Simulation summary

amorphous InGaZnO$_{4}$ cooled from the melt at 3 K/ps, Ga atom (neighbours O at 1.83, 1.90, 1.95 and 2.05 Å; H at 1.70 Å; nearest metal Zn at 2.90 Å; 1.7 Å from the defect) at interstitial H (charge -1; as H on metal; nearest metals Ga at 1.7 Å, Zn at 1.9 Å, Ga at 2.4 Å, Ga at 2.6 Å and Ga at 3.2 Å) / r2SCAN ΔSCF (remark: not checked against measurements; a learned potential made the glass; usually not the lowest form at this charge; without the cell's charged background, about 0.2 eV higher per unit of positive charge) / core-level Ga 2p binding-energy shift (relative to its element's mean in the defect-free film): -0.24 eV